With DFT-HSE06, we obtain for the O vacancy in MgO [Fm-3m] (defect charge of +2) (remark: a lower structure may have been missed; this charge state may not be the stable one) a distance from the vacant site to Mg (the 6 nearest Mg) of 2.27 Å.